DFT results

crystal  space group  theory  unscreened free-carrier plasma energy ħω_p [eV]  smallest eigenvalue of the unscreened plasma frequency tensor [eV]  energy of the lowest-lying plasmon [eV]  αs (opaque sample) [%]  daylight transmission at 10 nm thickness [%]  width of the energy range where the principal components of Re ε differ in sign [eV]
YPdGe3  P2/m  r²SCAN  3.96  2.32  15.41  43  23  0.00
Zr2PdGa3  Cm  r²SCAN  3.37  3.05  14.86  47  26  0.00